Calculations on Ag substituting for Rh in Rh6B2Sn3Bi2 (P-62m) (1 in 12) with TM yield a density of states within about 0.4 eV of the Fermi level of 0.456 states/eV per atom.

Calculations on substitutional arsenic on the manganese site in AlB2-type MnB2 (P6/mmm) (1 in every 8 substituted) with r²SCAN (remark: not the ground state) yield a density of states within about 0.4 eV of the Fermi level of 0.348 states/eV per atom, a spin polarisation near the Fermi level of 44.37 %, a net spin moment of the cell of 23 μB and a largest spin moment on one atom of 3.532 μB.

Calculations on a neutral gallium antisite on the iron site (next to 4 Ga and 8 Ni) in tetragonal Fe3Ni4Ga (I4/mmm) (32-atom supercell) with r²SCAN yield a density of states within about 0.4 eV of the Fermi level of 0.594 states/eV per atom, a spin polarisation near the Fermi level of -47.22 %, a net spin moment of the cell of 40.94 μB and a largest spin moment on one atom of 3.044 μB.

Calculations on substitutional bismuth on the tin site (site 2 of 2) in monoclinic MgSn4Se5 (C2/m) (1 in every 12 substituted) with HSE yield a density of states within about 0.4 eV of the Fermi level of 0.161 states/eV per atom.

With r2SCAN+SOC, we obtain for a neutral tantalum antisite on the copper site in cubic Ta3Cu (Pm-3n) (32-atom supercell) a density of states within about 0.4 eV of the Fermi level of 0.957 states/eV per atom.

With DFT-LDA, we obtain for tetragonal ScTiAl6 (P4/mmm) a density of states within about 0.4 eV of the Fermi level of 0.430 states/eV per atom.

With PBEsol+D3(BJ), we obtain for trigonal Al5Si (P31m) a density of states within about 0.4 eV of the Fermi level of 0.432 states/eV per atom.

With r²SCAN, we obtain for monoclinic Mn2Au4Pd3 (C2/m) (remark: not the ground state) a density of states within about 0.4 eV of the Fermi level of 0.370 states/eV per atom, a spin polarisation near the Fermi level of -20.50 % and a largest spin moment on one atom of 4.348 μB.

With MS-PBEl, we obtain for tetragonal La2Zn2In (P4/mbm) a density of states within about 0.4 eV of the Fermi level of 0.800 states/eV per atom.

Calculations on substitutional tantalum on the zirconium site in cubic ZrPdNiSn (F-43m) (1 in every 8 substituted) with SOGGA yield a density of states within about 0.4 eV of the Fermi level of 0.497 states/eV per atom.

Calculations on triclinic BaAu11Zn (P-1) with HSE03 yield a density of states within about 0.4 eV of the Fermi level of 0.249 states/eV per atom.

With HSE, we obtain for rhombohedral AuSnSb (R3) a density of states within about 0.4 eV of the Fermi level of 0.358 states/eV per atom.

Calculations on substitutional silver on the platinum site (site 1 of 4) in trigonal Pt2Cu (P3m1) (1 in every 24 substituted) with HSE yield a density of states within about 0.4 eV of the Fermi level of 0.499 states/eV per atom.

Calculations on As substituting for Se (site 4 of 4) in NbMoS2Se2 (Pm) (1 in 8) with v2-sregTM yield a density of states within about 0.4 eV of the Fermi level of 0.403 states/eV per atom.

With GGA-PBEsol, we obtain for trigonal W5Cr3N8 (P3m1) a density of states within about 0.4 eV of the Fermi level of 0.530 states/eV per atom, a spin polarisation near the Fermi level of 20.42 % and a largest spin moment on one atom of 1.495 μB.

Calculations on a neutral yttrium antisite on the copper site in tetragonal Y2Ni4CuP3 (P-4m2) (40-atom supercell) with HISS yield a density of states within about 0.4 eV of the Fermi level of 0.280 states/eV per atom.

With r²SCAN, we obtain for a neutral indium vacancy (next to 3 Ag, 3 Au and 6 In) in monoclinic Au5Ag4In3 (Cm) (36-atom supercell) (remark: doubtful: a label or description may not fit the structure that was computed) a density of states within about 0.4 eV of the Fermi level of 0.269 states/eV per atom.

Calculations on Pd substituting for Ir (site 2 of 3) in V3Ir5 (Amm2) (1 in 20) with HISS (remark: doubtful: the cells may be in different spin or electronic states, so their differences needn't come from the stated change) yield a density of states within about 0.4 eV of the Fermi level of 0.422 states/eV per atom.

With WC, we obtain for tetragonal CoCu7 (P4/mmm) a density of states within about 0.4 eV of the Fermi level of 0.682 states/eV per atom, a spin polarisation near the Fermi level of -54.67 % and a largest spin moment on one atom of 1.149 μB.

Calculations on substitutional magnesium on the silicon site in C54 TiSi2 (Fddd) (1 in every 24 substituted) with GGA-PBEsol yield a density of states within about 0.4 eV of the Fermi level of 0.420 states/eV per atom.

With revTPSS, we obtain for cubic Ti3Mo (Fm-3m) a density of states within about 0.4 eV of the Fermi level of 1.581 states/eV per atom, a spin polarisation near the Fermi level of 10.17 % and a largest spin moment on one atom of 0.920 μB.

With GGA-PBEsol, we obtain for neutral interstitial hydrogen in monoclinic Sr2InAs2 (Cc) (30-atom supercell) a density of states within about 0.4 eV of the Fermi level of 0.217 states/eV per atom.

Calculations on substitutional iodine on the sulfur site (6-fold site) in trigonal Nb6SnS8 (P-3) (1 in every 16 substituted) with DFT-LDA yield a density of states within about 0.4 eV of the Fermi level of 0.354 states/eV per atom.

Calculations on Ga substituting for Pt in Pt2Pd (I4/mmm) (1 in 18) with HISS yield a density of states within about 0.4 eV of the Fermi level of 0.896 states/eV per atom.